With PBEsol on HSE06 geometries, we obtain for Ca on Al's site next to S on N's site in wurtzite AlN in P63mc (charge +1, spin 1/2, about Cs symmetry, nucleus: N with 3 Al at 1.89 to 1.97 Å and 1 Ca at 2.18 Å, with the most spin) a ¹⁴N Fermi contact hyperfine constant of 15.2 MHz, a nitrogen-14 anisotropic hyperfine parameter (A∥ − a)/2 of 24.5 MHz, a ¹⁴N quadrupole coupling constant e²qQ/h of 2.84 MHz and an integrated spin magnetization in the atom's Voronoi volume of 0.518 electrons.
With HSE06 ΔSCF on r2SCAN geometries, we obtain for a B atom occupying a Ga lattice site next to an As vacancy in zinc-blende AsGa (charge +3, atom: As with 1 B at 2.05 Å and 3 Ga at 2.52 to 2.53 Å, 2.1 Å from the defect) (remark: such values missed their lab check; one k-point can split like atoms by about 0.3 eV) an As 3d XPS chemical shift relative to the defect-free host of 0.96 eV.
With HSE06 ΔSCF on r2SCAN+rVV10 geometries, we obtain for an F atom (in F5Mo; bonded to Mo; accepting an H bond from O; one of 4 alike) of reacted MoF6 (split into F5MoO (with O from the slab, on In) and F (on In)) on surface-hydroxylated bixbyite-structured In2O3(111) bearing 3.4 bridge-bonded OH per nm² (θ = 0.56 nm⁻²) (remark: not checked against measurements; other products may be lower; less sure, as electrons probably drifted into a level that the hole pulls down) a chemical shift ΔEb of the fluorine 1s binding energy relative to fluorine bonded to molybdenum in MoF6 vapour of -3.22 eV.
Calculations on a Hf atom occupying a Ru lattice site in cubic RuTi in Pm-3m, cubic with RPBE on r2SCAN geometries (remark: not checked against measurements; may not be converged with the cell's size) yield a defect formation energy of dissolved Hf, chemical potentials fixed by bulk Hf and bulk Ru of 2.72 eV.
With HSE06 hybrid DFT, we obtain for interstitial O near the interface of Hf0.5Zr0.5O2/SiO2 on Si(001) (0.7 Å into the amorphous SiO2 from interface 2, the first interface of SiO2 with Hf0.5Zr0.5O2, bonded to 1 Hf + 2 Zr at charge 0, bonded to 1 Hf + 2 Si at charge -2) (remark: one site in one model; its depth differs with its charge; this method missed its lab check) an isotropic 17O hyperfine splitting constant of the atom bearing the most spin density, in the -1 charge state of -44.5 MHz.
With binary-encounter-Bethe (BEB) theory on G0W0 levels//ωB97X-D3(BJ), we obtain for gaseous BCl2(dmae) (name: dichloro(2-dimethylaminoethoxy)borane) (remark: not checked against measurements) a total electron-impact ionization cross section Q_ion(100 eV) of 23.0 Å², a total electron-impact ionization cross section Q_ion(200 eV) of 18.3 Å², a total electron-impact ionization cross section Q_ion(500 eV) of 10.7 Å² and a total electron-impact ionization cross section Q_ion(1000 eV) of 6.50 Å².
With r2SCAN ΔSCF on r2SCAN+rVV10 geometries, we obtain for a C atom (in C4H13HfO4; bonded to 3 H and O; C-O 1.40 Å; one of 3 alike) of reacted Hf(OMe)4 (turned into C4H13HfO4 (with H from the slab, on O)) on a-SiO2 terminated by OSi(CH3)3 (2.1 nm⁻²) and OH (2.1 nm⁻²) (θ = 0.69 nm⁻²) (remark: its lab check passed, but had no case like this; one small patch, and a learned potential made the glass; the surface is metastable, as it has a lower form; other products may be lower) a binding energy Eb of the carbon 1s level with respect to the vacuum level of the surface without adsorbates (calibrated to one measured line) of 290.63 eV.
With LAK on r2SCAN geometries, we obtain for an O atom (bonded to 2 In and 2 Zn; 2.94 Å from the defect) at an O vacancy (charge +2; the missing O was bonded to 2 In and 2 Zn; nearest metals In at 2.2 Å, Zn at 2.2 Å, In at 2.3 Å, Zn at 2.8 Å and Zn at 3.4 Å) in amorphous InZnO_x (In/Zn = 1/2) (remark: such values missed their lab check; a learned potential made the glass) a ¹⁷O NMR quadrupolar coupling parameter C_Q of -3.08 MHz.
Calculations on orthorhombic B6Nb5 in Cmmm, orthorhombic (orientation-averaged, single crystal, totally diffuse boundaries (p = 0), setting with a < b) with RPBE + a Boltzmann size-effect model (remark: not checked against measurements; its bulk resistivity comes from a calculation that missed its lab check) yield an electrical resistivity at T = 295 K for a square cross-section interconnect line with 5 nm width of 38.2 micro-ohm cm, an electrical resistivity at T = 295 K for a square cross-section interconnect line with 10 nm width of 25.3 micro-ohm cm, an electrical resistivity at T = 295 K for a square cross-section interconnect line with 20 nm width of 18.8 micro-ohm cm and an electrical resistivity at T = 295 K for a square cross-section interconnect line with 50 nm width of 15.1 micro-ohm cm.
Calculations on the etch step *HfCl2 + HCl(g) → *HfCl2-Cl + H (on 1 O), where Cl is shared with Hf (HCl splitting its H-Cl bond; once the site has reacted with 2 HCl) on clean monoclinic HfO2(001) surface (surface unit cell of 1.06 nm²) with r2SCAN+rVV10 (remark: not checked against measurements; no saddle was found; the surface is metastable, as it has a lower form) yield a reaction barrier with respect to the path's starting point of 0.00 eV.
With LC-ωPBE-D3(BJ)/SMD//B3LYP-D4, we obtain for H3PO4-mediated Ti–O bond scission in the TiO2 model cluster Ti(OH)3-OTi(OH)3 in water (1 supplementary explicit water, [etchant] 1 mol/L, the new group coordinating to the metal as the first step) (remark: this method missed its lab check; the change with temperature is unreliable; rough, as its top isn't a saddle; B3LYP-D4 and ωB97M-V disagree, so the saddle may be misplaced; the metal has fewer neighbors than in many solids, so may react far more easily than its film; the metal may hold too few waters; ωB97M-V's barriers on metals are below measured ones; forms with a further bridge, which can be much lower, were left out) a log₁₀(k_TST/s⁻¹) per bond (80 °C, [etchant] = 1 M) of 5.8 and a log₁₀(k_TST/s⁻¹) per bond (160 °C, [etchant] = 1 M) of 6.9.
With HISS, we obtain for Fe on Ga's site next to a vacancy of N in wurtzite GaN in P63mc (net spin 5 μB at charge +3 and 4 μB at charge +2, in a metastable form at charge +2) (remark: such values missed their lab check) an Eem^vert (e⁻ capture, initial q = +3) of 2.34 eV and a vertical valence-band-to-defect transition energy, initial charge +3 of 1.72 eV.